{"compound": "BiO6Sr2Ta", "space_group": "R-3, no. 148", "system": "(0001) biaxial strain, ε = +3%", "method": "PET-OMAD-S+D3(BJ) (machine-learned potential)", "volume [Å³ per atom]": 14.9}
{"compound": "AsGaIn2Sb2", "space_group": "Imm2, no. 44", "system": "+1.5% uniaxial deformation along [010]", "method": "PET-OMAD-S+D3(BJ) (machine-learned potential)", "volume [Å³ per atom]": 29.4}